DFT results

transition-state theory on PBE0-D3(BJ) on r²SCAN+rVV10 geometries run on Ga2O3 in non-crystalline form, one N2 molecule (remark: not checked against measurements; a learned potential made the glass; for the intact gas, which may also react with the glass; uncertain by an order of magnitude or more; a real film may be far more permeable; in some cells one of the path's saddles is unconfirmed, so the barrier may be too low, or a lower path may be missing, or the barrier is only a lower bound for its path) finished: log10 permeability in mol/(m s Pa) at 25 °C (dilute-gas limit, median of 5 cells) = -92.0, log10 permeability in mol/(m s Pa) at 200 °C (dilute-gas limit, median of 5 cells) = -63.8, log10 permeability in mol/(m s Pa) at 400 °C (dilute-gas limit, median of 5 cells) = -49.4
HSE06 ΔSCF run on Al0.25Ga0.75N capped with Si3N4 on its polar surfaces, N atom (bonded to 2 Si at 1.64 to 1.66 Å with an angle of 152°; 0.0 Å from the defect's centre; 3.5 Å into the amorphous Si3N4 from the interface at the N face (000-1) of Al0.25Ga0.75N) at an N dangling bond (backed by two Si) (charge -1; 3.5 Å into the amorphous Si3N4 from the interface at the N face (000-1) of Al0.25Ga0.75N) in a stack (remark: atoms' shifts narrowly missed their lab check; one small model of the interface) finished: ΔBE (N 1s, same atom, with defect minus without) = -2.61 eV
RPBE//r²SCAN+rVV10 run on Ge(001)-(2×1):H surface, apart from the reacting sites, reaction PHC(CH3)3* → PH2* + CH2C(CH3)2(g) (β-hydride elimination; the group's β H atom goes to the P atom that bore the alkyl) at the two atoms of one dimer (Ge-PHC(CH3)3 and Ge-H), 2.56 nm² cell (remark: not checked against measurements; a lower path may exist; its electronic state is in doubt) finished: E_a = 2.10 eV, reverse activation barrier measured from the adsorbed final state = 1.60 eV
HSE06 run on zinc-blende GaAs (F-43m), O on As's site next to interstitial H, charge +1, spin 1/2, about Cs symmetry, nucleus: O with 1 H at 0.99 Å and 2 Ga at 2.02 to 2.03 Å, part of the defect, 3.24 Å from the atom with the most spin (remark: this charge is never the stable one) finished: l = 1 component of the spin population in the atom's PAW sphere = 0.043 electrons
PBEsol on HSE06 geometries run on GaP, Ti incorporated on the Ga sublattice (Ti_Ga), charge -1, spin 1, about Td symmetry, nucleus: P with 4 Ga at 2.35 to 2.36 Å, 5.97 Å from the atom with the most spin, mean of 12 alike (remark: the isotropic part lacks core polarization; in a test radical the isotropic part was over 25% off the all-electron value) finished: isotropic component of the phosphorus-31 hyperfine tensor = 4.42 MHz, b(³¹P) (A∥ = a + 2b) = 0.43 MHz
HSE06 run on a Ga vacancy near the interface of pseudomorphic Al0.5Ga0.5N on GaN(0001), 1.0 Å into the GaN from interface 1, the Ga face, (0001), of GaN against Al0.5Ga0.5N, at a site bonded to 4 N (remark: one site in one model; the defect moves or rebonds away from this site) finished: net spin polarization N↑ − N↓ in charge state +2 = 1 Bohr magnetons, shortest distance between N atoms on opposite sides of the vacancy, charge state +2 = 1.42 Å, largest atomic Hirshfeld spin population, on N, charge state +2 = 0.43 Bohr magnetons
HSE06 on r²SCAN geometries run on amorphous oxide with a metal composition of In:Ga:Zn = 10:1:1, O atom (bonded to 3 In and 1 Zn; 3.69 Å from the defect) at an O vacancy with one H 3.6 Å away (charge -1; as H on metal; the missing O was bonded to 3 In and 1 Zn; the metals nearest to the vacant site are In at 1.7 Å, In at 2.0 Å, In at 2.3 Å, In at 3.5 Å and In at 3.9 Å) (remark: such values missed their lab check; a learned potential made the glass; it may ionize in a larger cell; metals trap two of the electrons, and in HSE06 such forms are almost never as stable as charge +1) finished: ¹⁷O quadrupolar coupling constant C_Q = 1.47 MHz
r²SCAN run on GaN, Mg incorporated on the Ga sublattice neighboring F incorporated on the N sublattice (Mg_Ga–F_N), charge -1 (remark: such values missed their lab check) finished: N 1s initial-state CLS (binding-energy scale, perfect-crystal reference) of one atom at a distance of 3.5 Å from the defect centre = -0.23 eV, N 1s initial-state CLS (binding-energy scale, perfect-crystal reference) of one atom at a distance of 3.7 Å from the defect centre = -0.64 eV, N 1s initial-state CLS (binding-energy scale, perfect-crystal reference) of one atom at a distance of 4.1 Å from the defect centre = -0.54 eV